Simulation summary

Compound	Symmetry	System	Functional	Average isomer shift relative to InSb [mm/s]
PrNi2Sb2	P4/nmm	121Sb Mössbauer spectrum	r²SCAN	1.27